First-principles data

formula	space group	case	functional	result
Hf3 Ru4 Zn1	P4/mmm	-	r²SCAN	reflectance dip wavelength 460 nm; R at the reflectance dip 45 %
Au1 Hf4 Pd1	P4/mmm	-	r²SCAN	average Bader volume per Hf atom 17.3 Å³; average Bader volume per Pd atom 22.4 Å³; average Bader volume per Au atom 24.6 Å³
Ba3 N3 Ru1	Cmcm	-	HSE	theoretical direct band gap 0.33 eV
Li1 Rb1 Se2 Sn1	C2/m	-	r2SCAN+rVV10	effective mass of electrons along the crystallographic b axis 0.18 mₑ; conduction-band effective mass at 3° from the a axis 0.60 mₑ; electron effective mass m_e* at 3° from the (001) normal 2.1 mₑ
WP4O12	C2/c	-	r2SCAN+U	occupation n_5d per W atom 3.5; tungsten 5d band centre (filled states only, valence band top at zero) -3.81 eV; occupation n_3p per P atom 1.1; phosphorus 3p band centre (filled states only, valence band top at zero) -7.02 eV; occupation n_2p per O atom 4.9; oxygen 2p band centre (filled states only, valence band top at zero) -4.47 eV
In4 Sc3 Y1	Pmma	-	r²SCAN	occupation n_5p per In atom 2.4; centre of gravity of the occupied In 5p states with respect to the Fermi energy -2.58 eV
C₃H₁₄N₂O₁₁S₂U	P-1	-	r2SCAN+rVV10	mean Bader charge on nitrogen atoms -1.14 e; mean Bader charge on hydrogen atoms 0.34 e; mean Bader charge on uranium atoms 3.13 e; mean Bader charge on carbon atoms 0.19 e; mean Bader charge on oxygen atoms -1.30 e; mean Bader charge on sulfur atoms 4.08 e
Y4IrTe	Pnma	193Ir Mössbauer spectrum	r²SCAN	Ir IS vs. Ir metal 2.34 mm/s
Hf6 N8 Sc1	Fm-3m	-	r²SCAN	mean Bader charge on scandium atoms 1.82 e; mean Bader charge on hafnium atoms 2.21 e; mean Bader charge on nitrogen atoms -1.88 e
B6 Co1 Lu2	Pbam	-	r²SCAN	E_f -0.69 eV atom⁻¹
Cu1 Na1 O4 Pb1	Imma	-	r²SCAN	theoretical direct band gap 0.64 eV; theoretical E_gap with SO coupling 0.36 eV
Rh2 Sc7 Te2	Imm2	-	r²SCAN	DOS(E_F) 0.74 per eV per atom